Computed values

## CrTaO4 (Cmmm), (100)-oriented surface, film 6.5 angstroms in thickness
GGA-PBE results
mean NN distance: 1.892 angstrom
distance between the top and bottom atomic planes of the slab: 5.983 angstrom
minimum interatomic distance: 1.818 angstrom

## InCu3O2 (P2), (100) surface, 4.5 Å film
GGA-PBEsol results
mean NN distance: 1.880 angstrom
distance between the top and bottom atomic planes of the slab: 3.106 angstrom
minimum interatomic distance: 1.768 angstrom

## alpha2-Ti3Ga, (0001)-oriented surface, film 20.7 angstroms in thickness
r²SCAN results
mean NN distance: 2.783 angstrom
distance between the top and bottom atomic planes of the slab: 18.45 angstrom
minimum interatomic distance: 2.772 angstrom

## InGaSSe (P3m1), sheet, thickness of 3 layers
PBE+D3(BJ) results
mean NN distance: 2.513 angstrom
thickness d from the bottommost to the topmost atom: 21.14 angstrom
mean layer spacing: 8.049 angstrom

## B19 TiPd, (110)-oriented surface, film 9.6 angstroms in thickness
GGA-PBE results
mean NN distance: 2.613 angstrom
distance between the top and bottom atomic planes of the slab: 8.101 angstrom
minimum interatomic distance: 2.568 angstrom

## L12 NbZn3, (111)-oriented surface, film 6.8 angstroms in thickness
GGA-PBE results
mean NN distance: 2.714 angstrom
distance between the top and bottom atomic planes of the slab: 4.614 angstrom
minimum interatomic distance: 2.706 angstrom

## wurtzite InSb, (10-10)-oriented surface, film 15.7 angstroms in thickness
LDA results
mean NN distance: 2.777 angstrom
distance between the top and bottom atomic planes of the slab: 13.75 angstrom
minimum interatomic distance: 2.725 angstrom

## TaW2N3 (P-6m2), (11-20) surface, 4.4 Å film
GGA-PBE results
mean NN distance: 2.111 angstrom
distance between the top and bottom atomic planes of the slab: 2.770 angstrom
minimum interatomic distance: 2.083 angstrom

## ZrN (P6_3/mmc), (10-10)-oriented surface, film 8.2 angstroms in thickness
GGA-PBEsol results
mean NN distance: 2.223 angstrom
distance between the top and bottom atomic planes of the slab: 6.864 angstrom
minimum interatomic distance: 2.188 angstrom

## GaAl2P3 (Cc), (010)-oriented surface, film 17.5 angstroms in thickness
GGA-PBE results
mean NN distance: 2.366 angstrom
distance between the top and bottom atomic planes of the slab: 15.95 angstrom
minimum interatomic distance: 2.335 angstrom

## ScTaO4 (C2/m), (001)-oriented surface, film 13.0 angstroms in thickness
GGA-PBEsol results
mean NN distance: 1.930 angstrom
distance between the top and bottom atomic planes of the slab: 11.36 angstrom
minimum interatomic distance: 1.816 angstrom

## Na3AsS4 (I-43m), (001)-oriented surface, film 7.0 angstroms in thickness
GGA-PBEsol results
mean NN distance: 2.424 angstrom
distance between the top and bottom atomic planes of the slab: 6.271 angstrom
minimum interatomic distance: 2.172 angstrom

## HfMoSi (Pnma), (010) surface, 6.9 Å film
GGA-PBEsol results
mean NN distance: 2.554 angstrom
distance between the top and bottom atomic planes of the slab: 5.459 angstrom
minimum interatomic distance: 2.482 angstrom

## Ga5P3As2 (R3m), (11-20)-oriented surface, film 5.9 angstroms in thickness
GGA-PBE results
mean NN distance: 2.387 angstrom
distance between the top and bottom atomic planes of the slab: 4.569 angstrom
minimum interatomic distance: 2.345 angstrom

## NiSiAs (F-43m), (110)-oriented surface, film 3.9 angstroms in thickness
LDA results
mean NN distance: 2.276 angstrom
distance between the top and bottom atomic planes of the slab: 2.353 angstrom
minimum interatomic distance: 2.225 angstrom

## Sr2N (R-3m), (11-20) surface, 7.6 Å film
GGA-PBEsol results
mean NN distance: 2.357 angstrom
distance between the top and bottom atomic planes of the slab: 5.848 angstrom
minimum interatomic distance: 2.321 angstrom